First-principles data

According to r2SCAN, IrCaSr₃O₆ (space group R-3c, #167) has a mean phonon frequency of 285 cm-1, a Debye temperature of the mean phonon frequency of 546 K, a widest phonon gap of 21 cm-1, a zero point energy of 52.9 meV/atom and an isochoric specific heat at 298 K of 0.388 J/(g K).
According to r²SCAN + spin-orbit coupling, Sr2AlSiP (space group P21/m) (remark: The undoped crystal's own electrons and holes change the coefficient by 10 μV/K or more up to 10¹⁸ per cm³ at 600 K and up to 10¹⁹ at 900 K, and the second set's often at heavier doping and lower temperature too. Those values hang on the gap, and on giving electrons and holes the same relaxation time. r2SCAN usually makes a gap too narrow. HSE06 gives these bands a gap of 0.73 eV) has a undoped Seebeck coefficient (best conducting, 300 K) of 364 μV/K, a undoped Seebeck coefficient (best conducting, 600 K) of 198 μV/K, a undoped Seebeck coefficient (best conducting, 900 K) of 128 μV/K, a undoped Seebeck coefficient (second, 300 K) of -481 μV/K, a undoped Seebeck coefficient (second, 600 K) of -274 μV/K and a undoped Seebeck coefficient (second, 900 K) of -193 μV/K.
According to r2SCAN, tin(IV) selenite (space group Pa-3, #205) has a calculated band gap of 3.69 eV.
According to r²SCAN+U, CoBO₃ (space group R-3c, #167) (for T = 600 K) has a frequency below which heat is carried in 100 nm grains (50%) of 187 cm-1 and a frequency below which heat is carried in 100 nm grains (90%) of 354 cm-1.
At the r2SCAN level, In₂ScS₄ (space group Imma, #74) shows a vibrational free energy (50 K) of 32 meV/atom, a vibrational free energy (100 K) of 28 meV/atom, a vibrational free energy (200 K) of 10 meV/atom, a vibrational free energy (298 K) of -20 meV/atom, a vibrational free energy (600 K) of -153 meV/atom and a vibrational free energy (1000 K) of -388 meV/atom.
According to r2SCAN, MoDyO₄F (space group P2₁/c, #14) (for T = 600 K) has a median free path (heat carriers) of 8.8 nm, a median speed (heat carriers) of 2.4 km/s and a median lifetime (heat carriers) of 3.4 ps.
In experiments on Al (fcc, Fm-3m), the Debye temperature is 398 K. At the r2SCAN level, hcp Al (space group P63/mmc) shows a highest phonon frequency of 343 cm-1, a mean phonon frequency of 222 cm-1, a Debye temperature of the mean phonon frequency of 427 K, a widest phonon gap of 0 cm-1, a zero point energy of 41.4 meV/atom and an isochoric specific heat at 298 K of 0.835 J/(g K).
According to r²SCAN + spin-orbit coupling, mobile holes (h⁺) in cubic mercury telluride (space group F-43m, #216) (remark: The undoped crystal's own electrons and holes change the coefficient by 10 μV/K or more up to 10¹⁹ per cm³ at 300 K, up to 10¹⁹ at 600 K and up to 10²⁰ at 900 K, and the second set's often at heavier doping and lower temperature too. Those values, of which some even have their sign reversed, hang on the gap, and on giving electrons and holes the same relaxation time. r2SCAN can close a real gap. HSE06 gives these bands no gap) has a highest power factor over relaxation time (300 K) of 3.9 ×10¹⁰ W/(m K² s), a highest power factor over relaxation time (600 K) of 12 ×10¹⁰ W/(m K² s) and a highest power factor over relaxation time (900 K) of 28 ×10¹⁰ W/(m K² s).
In experiments on SiO2 (amorphous, fused quartz), the refractive index is 1.47 (approximate). In experiments on SiO2 (phase not stated), the electronic permittivity is 2.3 (square of refractive index) and the size of the birefringence is 0.009. According to r2SCAN, SiO2 (space group R-3) has an electronic permittivity of 1.93, an ionic permittivity of 1.32, a refractive index of 1.39, a birefringence of 0.010, a reflectance below the gap of 0.026 and an electronic polarisability of 3.03 Å³ per formula unit.
At the r²SCAN + spin-orbit coupling level, mobile holes (h⁺) in V₂Te₂O₉ (space group Fdd2, #43) shows a Seebeck coefficient at 600 K (doping 1e+18 per cm³) of 747 μV/K, a Seebeck coefficient at 600 K (doping 1e+19 per cm³) of 548 μV/K, a Seebeck coefficient at 600 K (doping 1e+20 per cm³) of 350 μV/K and a Seebeck coefficient at 600 K (doping 1e+21 per cm³) of 152 μV/K.
At the r²SCAN + spin-orbit coupling level, mobile electrons in AgCuB₂F₈ (space group P-3m1, #164) (remark: The undoped crystal's own electrons and holes change the coefficient by 10 μV/K or more up to 10¹⁸ per cm³ at 900 K, and the second set's often at heavier doping and lower temperature too. Those values hang on the gap, and on giving electrons and holes the same relaxation time. r2SCAN usually makes a gap too narrow. HSE06 gives these bands a gap of 3.28 eV) shows a Seebeck coefficient at 900 K (doping 1e+18 per cm³) of -552 μV/K, a Seebeck coefficient at 900 K (doping 1e+19 per cm³) of -390 μV/K, a Seebeck coefficient at 900 K (doping 1e+20 per cm³) of -201 μV/K and a Seebeck coefficient at 900 K (doping 1e+21 per cm³) of -61 μV/K.
According to r²SCAN + spin-orbit coupling, mobile electrons in BiCa₄NTe (space group Cmcm, #63) (remark: The undoped crystal's own electrons and holes change the coefficient by 10 μV/K or more up to 10¹⁸ per cm³ at 900 K, and the second set's often at heavier doping and lower temperature too. Those values hang on the gap, and on giving electrons and holes the same relaxation time. r2SCAN usually makes a gap too narrow. HSE06 gives these bands a gap of 0.87 eV) has a Seebeck coefficient at 300 K (doping 1e+18 per cm³) of -367 μV/K, a Seebeck coefficient at 300 K (doping 1e+19 per cm³) of -181 μV/K and a Seebeck coefficient at 300 K (doping 1e+20 per cm³) of -56 μV/K.